First-principles data

## Al₂O₃ (amorphous, OH-terminated, rearranged) with Cl substituted for OH at an areal density of 5.4 nm⁻², removal of one surface atom as AlCl3(g), 1.11 nm² slab cell
RPBE//r2SCAN+rVV10 results
remark: not checked against measurements; a rebuilt layer, which a real surface needn't reach; an upper bound; one patch of a glass that a learned potential made
minimum removal energy over the sites sampled, any ligands coming from the surface: 3.36 eV

## a-InGaZnO₄ (cooling rate 3 K/ps), O atom (bonded to 2 In and 1 Zn; to 2 In, 1 Ga and 1 Zn without the defect; 3.93 Å from the defect) at an O vacancy (charge +2; the missing O was bonded to 1 In, 1 Ga and 2 Zn; nearest metals Zn at 1.8 Å, Zn at 1.8 Å, Ga at 2.7 Å, In at 3.0 Å and Zn at 3.0 Å)
DFT (r2SCAN) results
remark: such values missed their lab check; a learned potential made the glass; includes a lasting rearrangement of the glass
C_Q(¹⁷O): 4.86 MHz
asymmetry ηQ of the quadrupole coupling tensor: 0.24

## layered hexagonal (held flat) GaN with Sc on 8.33% of the cation sites, clamped to the wurtzite phase's (0001) plane at -1% biaxial strain, one quasi-random Ga44Sc4N48 cell
HSE06 on r2SCAN+rVV10 geometries results
remark: this method missed its lab check
computed VBM–CBM gap (counting any defect levels): 3.46 eV

## bare Si(100) slab with p(2×2) dimer buckling, O atom (in Cl2MoO; bonded to Mo, and to Si of the surface) of reacted MoOCl4 (split into Cl2MoO (on Si) and 2 × Cl (on Si)), adsorption density 0.85 nm⁻²
PBEsol ΔSCF on r2SCAN+rVV10 geometries results
remark: its lab check passed, but had no case like this; other products may be lower; less sure, as electrons probably drifted into a level that the hole pulls down
oxygen 1s ionisation energy referred to the adsorbate-free surface's vacuum level after calibration against a single measured line: 536.45 eV

## HfF4(100), reaction Hf* + 4 F* + 2 Si(CH3)3(OCH3)(g) → Hf vacancy + HfF2(OCH3)2(g) + 2 SiF(CH3)3(g) at a top Hf atom (originally bonded to 6 F), 1.52 nm² cell
RPBE//r2SCAN+rVV10 results
remark: r2SCAN+rVV10 missed its lab check on which materials etch
energy of the overall reaction per atom removed: 0.49 eV

## isolated Rh⁰–Os⁰ atom pair, lowest state found, E(AB) − E(A) − E(B)
scalar-relativistic LDA results
remark: not checked against measurements; lacks spin-orbit coupling, which matters here
interaction energy ΔE_int at 1.8 Å: -2.766 eV
interaction energy ΔE_int at 2 Å: -5.180 eV
interaction energy ΔE_int at 2.2 Å: -5.679 eV

## gaseous BMe2(OtBu)
PBE0-D3(BJ) results
coordination bond length B-C, central atom to ligand: 1.580 Å
coordination bond length B-O, central atom to ligand: 1.357 Å
intrinsic atomic orbital charge on the central B: 0.47 e
net atomic charge of the central boron atom by Bader partitioning: 2.12 e

## reaction Al(dmap)Cl* → Al(dmap)* + Cl* on Al/Ni-terminated NiAl(110), dmap: 1-dimethylamino-2-propoxide
rev-vdW-DF2 results
remark: this method missed its lab check; the top lies below the separated reactants or products
activation energy (Ea) relative to the adsorbed reactant state: 0.66 eV

## flake-C10 adsorbed on Rh(211), flake-C10: two fused rings of six bare carbon atoms
rev-vdW-DF2 results
Bader charge on the adsorbate (net): -1.30 e
adsorbate-induced work function change, one adsorbate per 1.78 nm²: 0.10 eV
maximum harmonic vibrational wavenumber of the adsorbate: 1330 cm-1

## clean monoclinic HfO₂(001) surface, Br atom (bonded to Hf of the surface; accepting an H bond from O) of reacted HBr (split into Br (on Hf) and H (on O)), adsorption density 0.95 nm⁻²
r2SCAN ΔSCF on r2SCAN+rVV10 geometries results
remark: its lab check passed, but had no case like this; the surface is metastable, as it has a lower form; other products may be lower
bromine 3d5/2 ionisation energy referred to the adsorbate-free surface's vacuum level after calibration against a single measured line: 74.71 eV

## solid In(CH2SiMe3)3 (CH2SiMe3 has SMILES C[Si](C)(C)[CH2-]), molecular solid, P-1, 2 f.u. per primitive cell
rev-vdW-DF2 results
remark: this method missed its lab check on differences between like compounds; probably too high, as the crystal has no thermal expansion or disorder
molar sublimation entropy Δ_subS_m(298 K, 1 bar): 259 J/(mol K)

## hydroxylated wurtzite ZnO(0001) with 5.6 bridging OH per nm², after replacing 1.8 OH per nm² by Br, 1.08 nm² slab cell
r2SCAN+rVV10 results
remark: a rebuilt layer, which a real surface needn't reach; the polar slab has an unscreened field
nbb,broken per simulation cell: 2

## interstitial H atom near the interface of a HfO₂ layer on Si(001), 0.6 Å into the Si from interface 1, the upper (001) face of Si against HfO2, bonded to 1 O at charge +1, bonded to 1 Hf + 1 Si at charge -1
HISS results
remark: one site in one model; a metastable level in HSE06; the same calculation in HSE06 missed its lab check
defect level (0/-1) above EV of silicon: 0.76 eV

## amorphous InGaZnO_x (In/Ga/Zn molar ratio 3/1/1), O atom (bonded to 4 In; 3.49 Å from the defect) at an O vacancy holding two H (charge +2; as one H on metal and a hydroxyl; the missing O was bonded to 3 In; nearest metals In at 1.8 Å, In at 2.5 Å, In at 2.7 Å, Zn at 3.3 Å and In at 3.5 Å)
HSE06 on r2SCAN geometries results
remark: such values missed their lab check; a learned potential made the glass
C_Q(¹⁷O): -2.58 MHz

## wurtzite BeO, Mg substitutional on Be (MgBe), defect charge of -2
DFT-PBEsol results
on-site force constant of Mg along the softest direction: 16.3 eV/Å²
on-site force constant of Mg along the intermediate principal axis: 18.1 eV/Å²
on-site IFC of Mg (stiffest axis): 25.2 eV/Å²

## single Mo adatom on C-covered Ru(0001) (θ_C = 0.25 ML)
r2SCAN+rVV10 results
remark: this method missed its lab check on metal adatoms; the added element's arrangement is assumed
adsorption energy referenced to the isolated gas-phase atom (negative if bound): -4.654 eV

## acetylacetone (enol) adsorbed on 4H-SiC(0001), with one OH on each top Si atom, coverage 1.02 per nm², intact
r2SCAN+rVV10 results
remark: an idealized termination
surface deformation energy: 0.09 eV
adsorbate distortion energy: 0.00 eV
interaction energy (E_int) of the distorted fragments, adsorbate and surface: -0.71 eV
Ec^nl contribution to E_ads: -0.37 eV

## HfCp(NMe2)3 adsorbed on bare Cu2O(111), molecularly adsorbed at 0.81 per nm²
HSE06-D3//r2SCAN+rVV10 results
remark: not checked against measurements; partly dissociated, with a bond stretched by over 18%; distant slab atoms move, so it may depend on the cell's size; the surface is metastable, as it has a lower form
adsorption energy E_ads (negative = exothermic): -3.57 eV

## third transition state in the aqueous cleavage of the Si-O bond of SiF3-OSiH3 (a cluster model of SiO2) by HF with HCl, 3 further explicit waters, etchant at 1 mol/L, its parts already together, associative path; at this point: Si-O forms
ωB97M-V/SMD//B3LYP-D4 results
Si-O Wiberg bond order (bond to the leaving group): 0.43
IAO charge on the central Si atom: 2.08 e
leaving O atom charge (IAO): -0.83 e

## [Co(H₂PO₄)₂(H₂O)₄] in water, octahedral, quartet, ligand bound by 2 phosphoryl O, protonated at phosphoryl O ×4; ligand, in any protonation state: phosphate
B3LYP-D4/C-PCM with no outer waters results
max. harmonic vib. freq.: 3829 cm-1

## subsurface H interstitial in Pt(111), energetically most favourable site 2.15–4.3 Å into the slab, at 2.1 H atoms per square nanometre
rev-vdW-DF2 results
remark: this method missed its lab check on pure metals
E_abs(H) vs. ½ H₂(g) (exothermic if < 0): 0.63 eV
ΔE vs. H(ads): 1.13 eV

## amorphous SiO2 with 4.1 OH per nm², carrying the product of O-H* + Mo(NMe2)4 → O-Mo(NMe2)3* + HNMe2, reaction Mo(NMe2)3* + H2 → MoH(NMe2)2* + HNMe2, 1.45 nm² cell
rev-vdW-DF2//r2SCAN+rVV10 results
remark: not checked against measurements; a structure isn't fully relaxed; one patch of a glass that a learned potential made; the adsorbed molecule has a nearly broken bond; the slab has a lower form
Ea from the adsorbed state: 1.05 eV

## ordered Sc₀.₁₂₅Al₀.₈₇₅N in Cm, no. 8, Co substitutional on Al (CoAl), ordered-alloy cell, site 2a, N coordination number 4, mean interatomic distance to these N atoms 1.91 Å
DFT (r2SCAN) results
local magnetic moment on the Co atom in charge state -1, within its PAW sphere: 2.48 μ_B
local magnetic moment on the Co atom in charge state -2, within its PAW sphere: 1.92 μ_B

## (010)-oriented monoclinic HfO₂ between two (001)-oriented TiN electrodes, Hf atom (bonded to 5 O at 2.00 to 2.13 Å and 2 N at 2.19 to 2.62 Å; bonded to the added N; 2.7 Å into the monoclinic HfO2(010) from the electrode's outer plane) at interstitial N (2.1 Å into the monoclinic HfO2(010) from the electrode's outer plane) in a stack
PBEsol ΔSCF on r2SCAN geometries results
remark: atoms' shifts narrowly missed their lab check; one small model of the interface; the stack has a lower, rebuilt form; includes a wider rearrangement of the stack; atoms move off their sites; without the defect, a final state screened by an electron from the metal, up to 1 eV under the poorly screened one; a final state screened by an electron from the metal, up to 1 eV under the poorly screened one; the frozen core made Hf's shifts 21% too large in test molecules
XPS binding-energy shift of Hf 4f from the same atom's defect-free value: 0.08 eV
Hf 4f ΔBE, initial-state part (with defect minus without, same atom): -0.34 eV
contribution of final-state screening to the hafnium 4f XPS shift compared with the same atom without the defect: 0.42 eV